DFT results

Compound & Symmetry & System & Theory & Remark & Result \\
\hline
bixbyite indium oxide & Ia$\bar{3}$, No. 206 & N substitutional on O complexed with a Zn substitutional on In (NO–ZnIn), charge +1, spin 1/2, on the In site with 6 O at a mean 2.19 Å, about C1 symmetry, nucleus: O with 4 In at 2.14 to 2.24 Å, 2.73 Å from the atom with the most spin & HSE06 hybrid DFT & - & atomic p spin population ρ$_p$ (PAW sphere) 0.028 electrons \\
reaction Co(Me-amd)2* → Co(Me-amd)* + Me-amd* on Co/Si-terminated CoSi2(110) & - & Me-amd: N,N'-dimethylacetamidinate & r²SCAN+rVV10//rev-vdW-DF2 & this method puts whole depositions too far uphill; may be bound too weakly, as this method favours another spin & ΔE$_{rxn}$ (species adsorbed separately) -2.49 eV \\
(0001)-oriented wurtzite-type Ga$_{0.67}$Sc$_{0.33}$N between Ti-terminated TiB$_2$(0001) electrodes at zero bias & - & N = 8 cation planes, zigzag-chain ordering of the minority cation, TiB$_2$ (AlB$_2$ type) strained to the film, monodomain & r²SCAN+rVV10 & not checked against measurements; the electrode is strained by up to 5.3%; an interface reacted & out-of-plane polarization ratio P$_{mid}$-film/P$_{bulk}$ 103 % \\
the reaction SiHCl3* → SiHCl2* + Cl* on Si-terminated PtSi(011) (axes b < a < c) precovered with 15.8 Si per nm² & - & 1.58 nm² cell & rev-vdW-DF2 & the search may have missed a lower arrangement of the layer; the saddle is mainly another motion than the bond's breaking & d$_{TS}$(Si-Cl), breaking bond 2.16 Å; magnitude of the imaginary frequency at the transition state in the rigid-slab approximation 40 cm-1; net Bader charge of the adsorbate at the transition state -0.39 e; ZPE correction to E$_a$,fwd -0.02 eV \\